DFT results

Formula, Symmetry, Functional, Remark, Result, expt.
Ca2InSn3, No. 65, r²SCAN, "metallic, and in good metals electrons carry most of the heat", bulk over shear modulus 1.93; longitudinal sound speed 3.63 km/s; transverse sound speed 2.01 km/s; mean sound speed 2.24 km/s; Debye temperature 222 K; minimum lattice thermal conductivity 0.47 W/(m K), -
La6InSb, No. 123, r²SCAN, -, plasma frequency 3.35 eV; rms Fermi velocity 3.44 ×10⁵ m/s; resistivity times mean free path 16.3 ×10⁻¹⁶ Ω m²; lowest plasma frequency 3.14 eV; highest plasma frequency 3.45 eV; resistivity times mean free path along best axis 15.4 ×10⁻¹⁶ Ω m², -
YMg2Cu2, No. 11, r²SCAN, -, reflectance (450 nm) 55 %; reflectance (550 nm) 59 %; reflectance (633 nm) 64 %; reflectance (650 nm) 64 %, -
C16H19NO3S, No. 1, r2SCAN+rVV10, -, electron effective mass 12.00 electron masses, -
BaPd2Sn2, C2/m, r²SCAN, -, absorption of a small sphere in water (400 to 700 nm) 28 μm²/μm³; absorption of a small sphere in water (700 to 1350 nm) 7.1 μm²/μm³, -
Ca4Ag3Sn, No. 166, r²SCAN, -, states at the Fermi level per eV per atom of its element (Ca 3d) 0.45; states at the Fermi level per eV per atom of its element (Ag 4d) 0.024; states at the Fermi level per eV per atom of its element (Sn 5s) 0.025; states at the Fermi level per eV per atom of its element (Sn 5p) 0.23, -
SrAu11Ga, C2/m, r²SCAN, -, volume 19.2 Å³ per atom, -
Sr3InBi3, No. 62, r2SCAN+rVV10, -, bulk over shear modulus 1.66; longitudinal sound speed 2.99 km/s; transverse sound speed 1.73 km/s; mean sound speed 1.92 km/s; Debye temperature 173 K; minimum lattice thermal conductivity 0.33 W/(m K), -
FrKTe4, No. 123, r2SCAN+rVV10, -, computed band gap with spin-orbit coupling 0.00 eV, -
NaZnMoF6, No. 163, r2SCAN+U shifted to the HSE06 gap, -, onset of direct absorption at 1 per μm 5.22 eV; computed onset above band gap 0.99 eV; onset of direct absorption at 10 per μm 7.44 eV; direct absorption at 589 nm 0.00 per μm; efficiency of an ideal solar cell 0.5 μm thick by direct absorption 0.0 %, -
C10H10Cl4N4Zn, No. 15, r2SCAN+rVV10 shifted to the HSE06 gap, -, onset of direct absorption at 1 per μm 4.81 eV; computed onset above band gap 0.12 eV; onset of direct absorption at 10 per μm 4.99 eV; direct absorption at 589 nm 0.00 per μm; efficiency of an ideal solar cell 0.5 μm thick by direct absorption 0.0 %, -
Y2CoNi3As4, No. 115, r²SCAN, -, states at the Fermi level per eV per atom of its element (Y 4d) 0.26; states at the Fermi level per eV per atom of its element (Co 3d) 0.25; states at the Fermi level per eV per atom of its element (Ni 3d) 0.25; states at the Fermi level per eV per atom of its element (As 4s) 0.018; states at the Fermi level per eV per atom of its element (As 4p) 0.16, -
Sc3RuGa2AlGe2, No. 38, r²SCAN, -, "electrons per atom (filled shells, Ga 4p) 2.3; band centre from the Fermi level (filled shells, Ga 4p) -3.64 eV; electrons per atom (filled shells, Al 3p) 2.2; band centre from the Fermi level (filled shells, Al 3p) -3.75 eV; electrons per atom (filled shells, Ge 4s) 1.3; band centre from the Fermi level (filled shells, Ge 4s) -9.19 eV", -
YGeBi, No. 63, r2SCAN+rVV10, -, volume 25.3 Å³ per atom, -
ordered Zr0.5Ti2.5Ru2, No. 123, r²SCAN, -, interband ε2 (3 eV) 26; interband ε2 (5 eV) 13, -
2H-MoSe2, -, GW (G₀W₀@r2SCAN), -, computed least direct gap 1.81 eV; quasiparticle weight at valence top 0.74; quasiparticle weight at conduction bottom 0.75; computed band gap with spin-orbit coupling 1.34 eV; computed least direct gap with spin-orbit coupling 1.70 eV, "smallest direct gap 1.42 eV (bulk), band gap 1.09 eV (2H, bulk)"